Computed values

gas-phase proton-transfer reaction IrF6 + H2O2 → Ir(OOH)F5 + HF | ωB97X-D3(BJ) (remark: spin-contaminated) | length of the newly formed Ir–O bond in the first product: 2.04 angstrom | first-product Mayer bond order for the newly created Ir–O bond: 0.64 | partial atomic charge (Hirshfeld) on Ir in product 1: 0.70 e
the transition state of the gas-phase silylation Ir(acac)(cod) + SiHCl3 → Ir(SiCl3)(cod) + Hacac, singlet path, step 2 of 2; Hacac: acetylacetone (enol), acac: acetylacetonate, cod: 1,5-cyclooctadiene | ωB97X-D3(BJ) | length of the Ir–O bond that is cleaved in the reaction: 2.01 angstrom | Mayer bond order (MBO) of the Ir–O bond cleaved during the reaction: 0.60 | length of the H–Si bond that is cleaved in the reaction: 2.62 angstrom | Mayer bond order (MBO) of the H–Si bond cleaved during the reaction: 0.05 | Ir–Si distance (bond formed in the reaction): 2.29 angstrom | Ir-Si MBO (bond formed on reaction): 0.94
the gas-phase oxygen transfer Ir(hfac)(CO)2 + N2O → IrO(hfac)(CO)2 + N2, hfac: hexafluoroacetylacetonate | ωB97X-D3(BJ) | length of the newly formed Ir–O bond in the first product: 1.77 angstrom | first-product Mayer bond order for the newly created Ir–O bond: 1.70 | partial atomic charge (Hirshfeld) on Ir in product 1: 0.33 e